First-principles data

[DFT (r2SCAN)] amorphous In-Ga-Zn-O (In:Ga:Zn = 4:1:1), O atom (neighbours In at 2.10 Å (which has 5 O), In at 2.15 Å (5 O), In at 2.18 Å (4 O); 2.34 Å from the defect) at an O vacancy with one H 3.6 Å away (charge -1; as H on metal; the missing O was bonded to 2 In, 1 Ga and 1 Zn; the metals nearest to the vacant site are Zn at 1.8 Å, In at 1.8 Å, Zn at 2.5 Å, In at 2.7 Å and In at 3.5 Å) (remark: such values missed their lab check; a learned potential made the glass; it may ionize in a larger cell; metals trap two of the electrons, and in HSE06 such forms are almost never as stable as charge +1): ¹⁷O quadrupolar coupling constant C_Q = 5.78 MHz, η_Q = 0.18
[HSE06 on r²SCAN geometries] amorphous oxide of Ga and Zn in the atomic ratio 1:2, O atom (bonded to 3 Ga; 3.54 Å from the defect) at interstitial H (charge +1; as a hydroxyl; nearest metals Zn at 2.5 Å, Ga at 2.5 Å, Zn at 2.6 Å, Zn at 2.9 Å and Zn at 3.1 Å) (remark: such values missed their lab check; a learned potential made the glass): ¹⁷O quadrupolar coupling constant C_Q = 5.94 MHz
[LAK on r²SCAN geometries] amorphous In-Zn oxide (In:Zn = 1:3), O atom (bonded to 3 In and 1 Zn; 3.52 Å from the defect) at interstitial H (charge +1; as a hydroxyl; nearest metals Zn at 2.3 Å, Zn at 2.5 Å, In at 2.6 Å, In at 2.9 Å and Zn at 2.9 Å) (remark: such values missed their lab check; a learned potential made the glass; includes a lasting rearrangement of the glass): ¹⁷O quadrupolar coupling constant C_Q = 2.10 MHz
[HSE06 on r²SCAN geometries] amorphous Ga-Zn oxide (Ga:Zn = 1:1), O atom (bonded to 2 Ga and 1 Zn; 3.04 Å from the defect) at an O vacancy holding one H (charge -1; as H on metal; the missing O was bonded to 2 Ga and 1 Zn; nearest metals Ga at 1.2 Å, Ga at 1.8 Å, Zn at 2.1 Å, Ga at 3.4 Å and Ga at 3.7 Å) (remark: such values missed their lab check; a learned potential made the glass; metals trap two of the electrons): ¹⁷O quadrupolar coupling constant C_Q = 6.57 MHz
[LAK on r²SCAN geometries] amorphous In-Ga-Zn oxide (In:Ga:Zn = 10:1:1), O atom (bonded to 3 In; 2.11 Å from the defect) at an O vacancy (charge +2; the missing O was bonded to 2 In and 1 Zn; nearest metals Zn at 1.7 Å, In at 2.5 Å, In at 2.6 Å, In at 3.4 Å and In at 3.5 Å) (remark: such values missed their lab check; a learned potential made the glass): ¹⁷O quadrupolar coupling constant C_Q = -3.04 MHz
[HSE06 on r²SCAN geometries] amorphous oxide of In and Zn in the atomic ratio 5:1, O atom (bonded to 4 In; 3.63 Å from the defect) at an O vacancy holding two H (charge +2; as one H on metal and a hydroxyl; the missing O was bonded to 3 In; nearest metals In at 2.0 Å, In at 2.3 Å, In at 2.7 Å, Zn at 2.8 Å and In at 3.5 Å) (remark: such values missed their lab check; a learned potential made the glass): ¹⁷O quadrupolar coupling constant C_Q = 2.53 MHz
[DFT (r2SCAN)] Ga2O3 (amorphous), O atom (bonded to 3 Ga; 3.68 Å from the defect) at interstitial H (charge -1; as a hydroxyl; nearest metals Ga at 2.4 Å, Ga at 2.4 Å, Ga at 2.5 Å, Ga at 3.0 Å and Ga at 3.2 Å) (remark: such values missed their lab check; a learned potential made the glass; metals trap two of the electrons): ¹⁷O quadrupolar coupling constant C_Q = 4.70 MHz, η_Q = 0.61
[r²SCAN with semicore states] amorphous In-Ga-Zn oxide (In:Ga:Zn = 1:1:2), O atom (bonded to 2 Ga and 1 Zn at 1.85 to 1.90 Å), defect-free, quenched sample 7 (remark: such values missed their lab check; a learned potential made the glass): ¹⁷O quadrupolar coupling constant C_Q = 5.38 MHz
[HSE06 on r²SCAN geometries] amorphous oxide of Ga and Zn in the atomic ratio 1:5, O atom (bonded to 1 Ga and 2 Zn; to 2 Ga and 2 Zn without the defect; 2.26 Å from the defect) at an O vacancy holding one H (charge +1; as H on metal; the missing O was bonded to 1 Ga and 3 Zn; nearest metals Zn at 1.9 Å, Ga at 2.0 Å, Zn at 2.0 Å, Zn at 2.4 Å and Zn at 3.1 Å) (remark: such values missed their lab check; a learned potential made the glass): ¹⁷O quadrupolar coupling constant C_Q = 3.97 MHz
[LAK on r²SCAN geometries] amorphous oxide of In and Ga in the atomic ratio 3:1, O atom (bonded to 2 In and 1 Ga at 1.90 to 2.19 Å), defect-free, melt-quenched sample 6 (remark: such values missed their lab check; a learned potential made the glass): ¹⁷O quadrupolar coupling constant C_Q = 4.56 MHz
[LAK on r²SCAN geometries] amorphous oxide of In and Ga in the atomic ratio 2:1, O atom (bonded to 3 In; 3.59 Å from the defect) at an O vacancy (charge 0; the missing O was bonded to 1 In and 2 Ga; nearest metals Ga at 1.5 Å, In at 2.1 Å, Ga at 2.1 Å, In at 3.0 Å and In at 3.5 Å) (remark: such values missed their lab check; a learned potential made the glass): ¹⁷O quadrupolar coupling constant C_Q = 5.37 MHz
[LAK on r²SCAN geometries] amorphous In-Ga-Zn oxide (In:Ga:Zn = 1:3:2), O atom (bonded to 2 In and 1 Ga; 2.88 Å from the defect) at an O vacancy holding one H (charge -1; as H on metal; the missing O was bonded to 2 In, 1 Ga and 1 Zn; nearest metals Ga at 2.1 Å, In at 2.2 Å, Zn at 2.2 Å, In at 2.4 Å and Zn at 3.2 Å) (remark: such values missed their lab check; a learned potential made the glass; it may ionize in a larger cell; metals trap two of the electrons, and in HSE06 such forms are almost never as stable as charge +1): ¹⁷O quadrupolar coupling constant C_Q = 4.91 MHz
[LAK on r²SCAN geometries] amorphous In-Ga-Zn-O (In:Ga:Zn = 1:3:6), O atom (bonded to 3 Ga; 3.87 Å from the defect) at an O vacancy holding two H (charge +2; as one H on metal and a hydroxyl; the missing O was bonded to 1 Ga and 3 Zn; nearest metals Ga at 1.6 Å, Zn at 2.1 Å, Zn at 2.1 Å, Zn at 2.6 Å and In at 3.4 Å) (remark: such values missed their lab check; a learned potential made the glass): ¹⁷O quadrupolar coupling constant C_Q = 3.99 MHz
[HSE06 on r²SCAN geometries] amorphous In-Ga-Zn-O (In:Ga:Zn = 2:3:1), O atom (bonded to 1 In, 1 Ga and 1 Zn; 3.02 Å from the defect) at interstitial H (charge +1; as a hydroxyl; nearest metals Zn at 2.3 Å, Zn at 2.4 Å, Ga at 2.4 Å, Ga at 2.5 Å and In at 3.0 Å) (remark: such values missed their lab check; a learned potential made the glass): ¹⁷O quadrupolar coupling constant C_Q = 4.60 MHz
[LAK on r²SCAN geometries] InGaZnO4 (amorphous), O atom (bonded to 2 In and 2 Ga; 2.78 Å from the defect) at an O vacancy (charge +2; the missing O was bonded to 2 In and 2 Ga; nearest metals In at 2.2 Å, Ga at 2.3 Å, Ga at 2.4 Å, In at 2.7 Å and Ga at 3.3 Å) (remark: such values missed their lab check; a learned potential made the glass): ¹⁷O quadrupolar coupling constant C_Q = -3.19 MHz
[LAK on r²SCAN geometries] amorphous In-Ga-Zn-O (In:Ga:Zn = 3:2:1), O atom (bonded to 4 In; 3.26 Å from the defect) at interstitial H (charge -1; as a hydroxyl; nearest metals In at 2.6 Å, Ga at 2.6 Å, In at 2.6 Å, In at 2.6 Å and Ga at 2.9 Å) (remark: such values missed their lab check; a learned potential made the glass; it may ionize in a larger cell; metals trap two of the electrons, and in HSE06 such forms are almost never as stable as charge +1): ¹⁷O quadrupolar coupling constant C_Q = -1.43 MHz
[HSE06 on r²SCAN geometries] amorphous oxide of Ga and Zn in the atomic ratio 5:1, O atom (bonded to 3 Ga; 3.25 Å from the defect) at an O vacancy holding one H (charge -1; as H on metal; the missing O was bonded to 3 Ga; nearest metals Ga at 1.5 Å, Ga at 1.5 Å, Ga at 1.8 Å, Ga at 3.3 Å and Ga at 3.5 Å) (remark: such values missed their lab check; a learned potential made the glass; metals trap two of the electrons): ¹⁷O quadrupolar coupling constant C_Q = 6.55 MHz
[LAK on r²SCAN geometries] amorphous In-Ga-Zn oxide (In:Ga:Zn = 1:4:1), O atom (bonded to 1 In, 2 Ga and 1 Zn at 1.88 to 2.29 Å), defect-free, quenched sample 5 (remark: such values missed their lab check; a learned potential made the glass): ¹⁷O quadrupolar coupling constant C_Q = -3.96 MHz
[DFT (r2SCAN)] amorphous oxide of In and Ga in the atomic ratio 1:2, O atom (bonded to 3 In; 3.11 Å from the defect) at an O vacancy (charge 0; the missing O was bonded to 1 In and 2 Ga; nearest metals Ga at 1.5 Å, In at 1.9 Å, Ga at 2.4 Å, In at 3.2 Å and Ga at 3.6 Å) (remark: such values missed their lab check; a learned potential made the glass): ¹⁷O quadrupolar coupling constant C_Q = 4.09 MHz, η_Q = 0.28
[LAK on r²SCAN geometries] amorphous oxide of Ga and Zn in the atomic ratio 2:1, O atom (bonded to 2 Ga and 1 Zn; 3.32 Å from the defect) at an O vacancy (charge 0; the missing O was bonded to 2 Ga and 1 Zn; nearest metals Zn at 1.3 Å, Ga at 1.6 Å, Ga at 2.8 Å, Ga at 3.2 Å and Ga at 3.5 Å) (remark: such values missed their lab check; a learned potential made the glass; includes a lasting rearrangement of the glass): ¹⁷O quadrupolar coupling constant C_Q = 3.16 MHz
[LAK on r²SCAN geometries] amorphous oxide of In and Zn in the atomic ratio 1:1, O atom (bonded to 1 In and 3 Zn at 1.90 to 2.16 Å), defect-free, melt-quenched sample 6 (remark: such values missed their lab check; a learned potential made the glass): ¹⁷O quadrupolar coupling constant C_Q = 3.05 MHz
[r²SCAN with semicore states] amorphous In-Ga-Zn-O (In:Ga:Zn = 1:2:1), O atom (bonded to 2 Ga and 1 Zn at 1.83 to 2.04 Å), defect-free, melt-quenched sample 5 (remark: such values missed their lab check; a learned potential made the glass): ¹⁷O quadrupolar coupling constant C_Q = 4.96 MHz
[LAK on r²SCAN geometries] amorphous In-Ga-Zn oxide (In:Ga:Zn = 2:1:3), O atom (neighbours Ga at 1.84 Å (which has 4 O), Zn at 2.13 Å (4 O), In at 2.24 Å (5 O), In at 2.57 Å (6 O); 2.79 Å from the defect) at an O vacancy holding one H (charge +1; as H on metal; the missing O was bonded to 1 Ga and 3 Zn; nearest metals Zn at 1.8 Å, Zn at 2.0 Å, Zn at 2.3 Å, Ga at 2.9 Å and Zn at 3.4 Å) (remark: such values missed their lab check; a learned potential made the glass): ¹⁷O quadrupolar coupling constant C_Q = 4.45 MHz, η_Q = 0.73
[LAK on r²SCAN geometries] In2O3 (amorphous), O atom (bonded to 4 In at 2.14 to 2.32 Å), defect-free, melt-quenched sample 5 (remark: such values missed their lab check; a learned potential made the glass): ¹⁷O quadrupolar coupling constant C_Q = -2.34 MHz
[HSE06 on r²SCAN geometries] amorphous oxide of In and Zn in the atomic ratio 2:1, O atom (bonded to 3 In and 1 Zn; 2.90 Å from the defect) at an O vacancy (charge 0; the missing O was bonded to 3 In; nearest metals In at 1.7 Å, In at 2.3 Å, In at 2.5 Å, In at 3.0 Å and In at 3.2 Å) (remark: such values missed their lab check; a learned potential made the glass; the structure isn't a minimum in HSE06): ¹⁷O quadrupolar coupling constant C_Q = 3.33 MHz
[LAK on r²SCAN geometries] amorphous In-Ga-Zn-O (In:Ga:Zn = 3:1:1), O atom (bonded to 3 In and 1 Ga; 3.96 Å from the defect) at an O vacancy holding two H (charge +2; as one H on metal and a hydroxyl; the missing O was bonded to 2 In and 1 Ga; nearest metals Ga at 1.7 Å, In at 2.3 Å, In at 2.9 Å, In at 3.3 Å and Zn at 3.4 Å) (remark: such values missed their lab check; a learned potential made the glass; includes a lasting rearrangement of the glass): ¹⁷O quadrupolar coupling constant C_Q = -2.32 MHz
[LAK on r²SCAN geometries] amorphous In-Ga-Zn-O (In:Ga:Zn = 2:1:2), O atom (bonded to 1 In and 2 Zn; 3.87 Å from the defect) at an O vacancy (charge +2; the missing O was bonded to 1 In, 1 Ga and 1 Zn; nearest metals Ga at 1.9 Å, Zn at 2.0 Å, In at 2.6 Å, Ga at 3.3 Å and Ga at 3.3 Å) (remark: such values missed their lab check; a learned potential made the glass; includes a lasting rearrangement of the glass): ¹⁷O quadrupolar coupling constant C_Q = 5.42 MHz
[LAK on r²SCAN geometries] amorphous oxide of In and Zn in the atomic ratio 1:2, O atom (bonded to 2 In and 2 Zn; 2.79 Å from the defect) at an O vacancy with two H 4.3 Å away (charge 0; as two H on metals; the missing O was bonded to 4 In; the metals nearest to the vacant site are In at 2.2 Å, In at 2.7 Å, In at 2.7 Å, In at 2.9 Å and Zn at 3.0 Å) (remark: such values missed their lab check; a learned potential made the glass; includes a lasting rearrangement of the glass): ¹⁷O quadrupolar coupling constant C_Q = -1.61 MHz
[LAK on r²SCAN geometries] amorphous oxide of In and Zn in the atomic ratio 1:5, O atom (bonded to 3 In and 1 Zn at 1.94 to 2.55 Å), defect-free, melt-quenched sample 3 (remark: such values missed their lab check; a learned potential made the glass): ¹⁷O quadrupolar coupling constant C_Q = 3.02 MHz
[LAK on r²SCAN geometries] amorphous oxide of In and Ga in the atomic ratio 1:1, O atom (bonded to 3 In and 1 Ga; 2.80 Å from the defect) at an O vacancy (charge 0; the missing O was bonded to 2 In and 2 Ga; nearest metals Ga at 1.3 Å, In at 1.9 Å, In at 2.2 Å, Ga at 2.6 Å and Ga at 3.6 Å) (remark: such values missed their lab check; a learned potential made the glass; the sign means little, as η is near 1): ¹⁷O quadrupolar coupling constant C_Q = -1.81 MHz
[DFT (r2SCAN)] amorphous In-Ga-Zn oxide (In:Ga:Zn = 1:1:4), O atom (bonded to 1 In, 1 Ga and 3 Zn; to 1 In, 1 Ga and 2 Zn without the defect; 3.49 Å from the defect) at interstitial H (charge +1; as a hydroxyl; nearest metals Zn at 2.4 Å, Zn at 2.4 Å, Zn at 2.5 Å, Zn at 2.7 Å and In at 2.7 Å) (remark: such values missed their lab check; a learned potential made the glass): ¹⁷O quadrupolar coupling constant C_Q = 1.55 MHz, η_Q = 0.70
[HSE06 on r²SCAN geometries] amorphous In-Ga-Zn-O (In:Ga:Zn = 5:1:6), O atom (bonded to 2 In and 2 Zn; 3.99 Å from the defect) at interstitial H (charge -1; as a hydroxyl; nearest metals Ga at 2.4 Å, In at 2.5 Å, Ga at 2.5 Å, Zn at 2.6 Å and Zn at 2.6 Å) (remark: such values missed their lab check; a learned potential made the glass; it may ionize in a larger cell; metals trap two of the electrons, and in HSE06 such forms are almost never as stable as charge +1; includes a lasting rearrangement of the glass): ¹⁷O quadrupolar coupling constant C_Q = 3.76 MHz